interfacial In dangling bond backed by two P and one O, with Cl added, in Al₂O₃ on In-terminated InP(001), InP side, 0.4 Å from interface 1, i.e. the upper (001) face of InP with cation termination meeting Al₂O₃ by HSE06 hybrid DFT (remark: one site in one model; shallow levels aren't counted; a lower structure may be missing; the passivant also bonds to other atoms) -> thermodynamically stable charge state for all Fermi levels in the InP gap 0.00 e